| crystal | system | functional | remark | result |
|---|---|---|---|---|
| SiI₄* dissociation to SiI₃* + I* over Si-precovered, Si-terminated tetragonal MoSi₂(112) (7.3 adatoms/nm²) | supercell area of 1.24 nm² | harmonic transition-state theory on r²SCAN+rVV10//rev-vdW-DF2 | the same calculation in rev-vdW-DF2 missed its lab check on clean surfaces' barriers; the search may have missed a lower arrangement of the layer | log10(k_f/s⁻¹) at 200 °C 7.2; log10(k_f/s⁻¹) at 300 °C 8.2; log10(k_f/s⁻¹) at 400 °C 8.9; log10 of the reaction probability per gas-surface collision at 300 °C -1.8 |
| aqueous cleavage of the Si-C bond of Si(OH)3-CH2NH2 (a cluster model of a low-k film, as made or after a plasma) by water | neat H₂O, associative path, 3 added explicit H₂O | ωB97M-V/SMD//B3LYP-D4 | this method missed its lab check | ΔG‡ component at 25 °C from the electronic energy in vacuum 69.5 kJ mol⁻¹; ΔΔG‡_solv (continuum model, 25 °C) -27.0 kJ mol⁻¹; ZPE correction to the activation free energy at 25 °C 12.7 kJ mol⁻¹; ΔH‡_thermal (25 °C, excl. ZPE) -2.9 kJ mol⁻¹; entropic component of the activation free energy (−TΔS, 25 °C) 48.4 kJ mol⁻¹ |
| reaction Al(Cp)* → Al* + (Cp)* on Al-terminated RuAl(100) | - | harmonic transition-state theory on RPBE//rev-vdW-DF2 | DFT didn't follow the whole path | log10(k_f/s⁻¹) at 200 °C 6.4; log10(k_f/s⁻¹) at 300 °C 7.3; log10(k_f/s⁻¹) at 400 °C 8.1; log10 of the backward rate constant in site⁻¹ s⁻¹ at 300 °C and unit coverages 6.7; log10 of the reaction probability per gas-surface collision at 300 °C -5.1 |
| an isolated pair of neutral B and Nb atoms | lowest electronic state found, relative to the separate atoms | scalar-relativistic PBE0 | not checked against measurements | V(r = 0.125 Å) 9542.2 eV; V(r = 0.15 Å) 6890.0 eV; V(r = 0.2 Å) 4021.4 eV; V(r = 0.25 Å) 2611.4 eV; V(r = 0.3 Å) 1766.6 eV; V(r = 0.35 Å) 1215.4 eV |
| low quartz (silicon(IV) oxide) | O–H complex (Oᵢ–Hᵢ), in the q = -1 charge state | DFT-r2SCAN | such values missed their lab check; the frozen core may make Si's shifts 10 to 20% too large | initial-state Si 2p BE shift vs. pristine bulk (one atom, 1.3 Å from defect center) -1.60 eV; initial-state Si 2p BE shift vs. pristine bulk (one atom, 2.3 Å from defect center) -1.48 eV; initial-state Si 2p BE shift vs. pristine bulk (one atom, 3.4 Å from defect center) -0.56 eV; initial-state Si 2p BE shift vs. pristine bulk (one atom, 3.8 Å from defect center) -1.26 eV; initial-state Si 2p BE shift vs. pristine bulk (one atom, 3.9 Å from defect center) -0.48 eV |
| gaseous Mo(NtBu)(OH)⁺ | triplet, cation of: (tert-butylimido)(hydroxo)molybdenum | ωB97X-D3(BJ) | - | Mo Hirshfeld charge 0.97 e; NtBu Hirshfeld charge 0.12 e; charge on the hydroxy group from Hirshfeld population analysis -0.09 e; Hirshfeld spin population ρ_spin(Mo) 2.01; Hirshfeld spin on the t-butylimido ligand -0.11; sum of Hirshfeld spin populations on O and H of the hydroxo ligand 0.10 |
| anatase-type TiO₂ with a clean exposed (101) plane | ordered monolayer of the phosphonic acid C10H6F17O3P (R-PO(OH)2 → RPO3H* + H*, R = 1H,1H,2H,2H-perfluorodecyl, H* on a surface anion), coverage 3.45 molecules nm⁻², 2 per surface cell | rev-vdW-DF2 | this kind of calculation missed its lab check; such tilts were far too large | average tail tilt angle from the surface normal 25.5 degrees |
| a-Al₂O₃ with a surface OH coverage of 7.2 per nm² | reaction Mo(MeCp)(CO)2(NO) → Mo(MeCp)(CO)(NO)* + CO (Mo(MeCp)(CO)2(NO) = dicarbonyl(methylcyclopentadienyl)(nitrosyl)molybdenum) at a full inhibitor layer of bis(dimethylamino)dimethylsilane (bound by SiMe2(NMe2)2 + H* → SiC4H12N* + C2H7N; 1.8 per nm²), less one molecule per cell,, surface cell area 1.11 nm² | HSE06-D3(BJ)//r²SCAN+rVV10 | not checked against measurements; an unconfirmed saddle; one patch of a glass that a learned potential made; the slab has a lower form | ΔE‡ relative to the separated reactants 0.29 eV; ΔE‡ (from the adsorbed state) 1.38 eV; transition-state energy difference between the inhibited and uninhibited surfaces (inhibited − uninhibited, each at its best site) 0.16 eV |
| hafnium ad-atom on a single freestanding sheet of 2H-phase WS₂ | - | DFT-HSE06 | - | lowest-energy charge state for a mid-gap Fermi level 1 e; maximum stable defect charge q_max 1 e; stable charge state, min. 0.00 e |
| silicon (amorphous, hydrogenated, 10 at.% H, cell formula H₁₂Si₁₀₈) | one CH4 molecule, static, min.-energy site, 1 cell, d(center–nearest atom) = 2.53 Å in pristine glass, min. contact d(H···H) = 2.21 Å | r²SCAN+rVV10 | a learned potential made the glass | highest harmonic eigenfrequency of the guest with the glass immobilised 3120 cm-1; 2nd highest harmonic frequency of the guest (host atoms fixed) 3100 cm-1; harmonic wavenumber ν̃ of the 3rd highest guest mode in a rigid glass matrix 3090 cm-1; 4th highest harmonic normal-mode frequency of the gas species with the glass network fixed 2980 cm-1; 5th highest harmonic normal-mode frequency of the gas species with the glass network fixed 1520 cm-1; 6th highest harmonic normal-mode frequency of the gas species with the glass network fixed 1520 cm-1 |
| freestanding ZrO₂ membrane with (101) faces and 8 cation layers, derived from the polar oIII polymorph (Pca2_1) | polar c axis, coverage of 2 H₂O per 37 Å² on each face | r²SCAN+rVV10 | not checked against measurements; it may have no barrier to the lower form; only metastable | average bond length in cation layer 7 from the positive polar surface 2.133 Å; average bond length in cation layer 8 from the positive polar surface 2.121 Å |
| CH₄* on Si-terminated CoSi₂(111) | - | rev-vdW-DF2 | this method missed its lab check | surface binding energy of the adsorbate, E_b (negative if bound) -0.12 eV |
| the reaction NO* → N* + O* on Al/Ir-terminated IrAl(110) | - | RPBE//rev-vdW-DF2 | not checked against measurements | ΔE of reaction with adsorbates at infinite separation -1.02 eV |
| first transition state for HF-assisted hydrolysis of the Si–N bond in the silicon nitride cluster model Si(NHSiH₃)₃-NH₂ in aqueous solution | 3 further explicit waters, etchant at 1 mol/L, associative path; at this point: Si-O forms and H transfer | B3LYP-D4/C-PCM | - | Si–N(leaving group) distance 1.898 Å; magnitude of the imaginary vibrational frequency 117 cm-1; internuclear distance of the nascent Si–O bond 2.303 Å; attack angle relative to the bond to the leaving group 179 degrees |
| dissociation of adsorbed AlH₂I into AlH₂* and I* on Al-terminated θ-CuAl₂(001) | - | r²SCAN+rVV10//rev-vdW-DF2 | this method puts whole depositions too far uphill | ΔE of reaction with adsorbates at infinite separation -0.12 eV |
| zinc telluride | Sn-on-Te substitution (SnTe) | DFT-HSE06 | spin-orbit coupling matters here, and is left out | (+/0) thermodynamic transition level above the valence band edge 0.43 eV; (+/0) thermodynamic transition level below the conduction band edge 1.89 eV; (0/-) thermodynamic transition level above the valence band edge 0.97 eV; (0/-) thermodynamic transition level below the conduction band edge 1.35 eV; (-/2-) thermodynamic transition level above the valence band edge 1.52 eV; (-/2-) thermodynamic transition level below the conduction band edge 0.81 eV |